DFT results

formula & symmetry & case & functional & maximum long-time d-shell magnetic moment in the paramagnetic phase [μB] & largest unscreened (instantaneous) d-shell local moment [μB] \\
\hline
MnAu$_2$Ag(100) & I$\bar{4}$m2 & 8.0 Å thick & PBEsol+DMFT & 4.053 & 4.104 \\